Simulation summary

CdO3Sn [Pnma]; r²SCAN; mass per unit volume 7.64 g/cm^3; formation energy ΔE_cp relative to the most competing phases 9 meV/atom; E_coh per atom 4.17 eV atom⁻¹; vs experiment: density 7.615 g/cm³ (perovskite type, X-ray cell volume)
FS13Sc10 [Pm], without spin polarization; r²SCAN; mass per unit volume 3.23 g/cm^3; E_coh per atom 5.53 eV atom⁻¹; electronic density of states at the Fermi level N(E_F) 0.322 per eV per atom
AlGe3Sr2 [P3m1]; r²SCAN; mass per unit volume 4.54 g/cm^3; formation energy ΔE_cp relative to the most competing phases 51 meV/atom; E_coh per atom 3.67 eV atom⁻¹; electronic density of states at the Fermi level N(E_F) 0.31 per eV per atom
Al2As4Ca3 [C2/c]; r²SCAN+rVV10; mass per unit volume 3.66 g/cm^3; formation energy ΔE_cp relative to the most competing phases -24 meV/atom; E_coh per atom 4.08 eV atom⁻¹; vs experiment: density 3.71 g/cm³ (X-ray density, X-ray diffraction)
IrSc3 [Pnma]; r²SCAN; mass per unit volume 6.35 g/cm^3; formation energy ΔE_cp relative to the most competing phases 36 meV/atom; E_coh per atom 5.47 eV atom⁻¹; electronic density of states at the Fermi level N(E_F) 0.59 per eV per atom
CdPtSc [Cmcm]; r²SCAN; mass per unit volume 10.34 g/cm^3; formation energy ΔE_cp relative to the most competing phases 1 meV/atom; E_coh per atom 4.48 eV atom⁻¹; electronic density of states at the Fermi level N(E_F) 0.58 per eV per atom
half-Heusler RhScTe; r²SCAN+rVV10; mass per unit volume 7.48 g/cm^3; formation energy ΔE_cp relative to the most competing phases -80 meV/atom; E_coh per atom 5.38 eV atom⁻¹
CsTaB2O6 [Pmn21]; r²SCAN; mass per unit volume 4.90 g/cm^3; formation energy ΔE_cp relative to the most competing phases -19 meV/atom; E_coh per atom 6.60 eV atom⁻¹
CaFNaO10Si4Sr [P-1]; r²SCAN; mass per unit volume 3.11 g/cm^3; formation energy ΔE_cp relative to the most competing phases 1 meV/atom; E_coh per atom 6.10 eV atom⁻¹
BaNiSi2 [Cmcm]; r²SCAN; mass per unit volume 5.13 g/cm^3; formation energy ΔE_cp relative to the most competing phases 200 meV/atom; E_coh per atom 4.38 eV atom⁻¹; electronic density of states at the Fermi level N(E_F) 0.62 per eV per atom
As16In15Pd [I-42m]; r²SCAN+rVV10; mass per unit volume 5.67 g/cm^3; formation energy ΔE_cp relative to the most competing phases 64 meV/atom; E_coh per atom 3.21 eV atom⁻¹; electronic density of states at the Fermi level N(E_F) 0.16 per eV per atom
ordered Mg0.5Cd0.5Se [P-4m2]; r²SCAN; mass per unit volume 4.44 g/cm^3; formation energy ΔE_cp relative to the most competing phases 5 meV/atom; E_coh per atom 3.07 eV atom⁻¹